First-principles data

Crystal, Case, Method, Remark, "H-O distance at the transition state (a bond that the reaction forms, shorter of two) [Å]", "H-O distance at the transition state (a bond that the reaction forms, longer of two) [Å]", TS bond length of the new Si-O bond [Å], "Transition-state O-H bond length, shorter of the two bonds broken [Å]", Interatomic O-H distance at the TS for the longer of two bonds that break [Å], TS bond length of the scissile Si-O bond [Å]
amorphous SiO2 with 4.1 OH per nm², "reaction O-H* + O-SiHMe(OEt)* → (O)2SiHMe* + EtOH (later ligand exchange; following O-H* + SiHMe(OEt)2 → O-SiHMe(OEt)* + EtOH; the grafted Si is bonded to one O of the surface), 1.45 nm² cell", r2SCAN+rVV10, one patch of a glass that a learned potential made; the reference surface relaxed to a lower form, 1.36, 1.48, 1.91, 1.04, 1.09, 1.81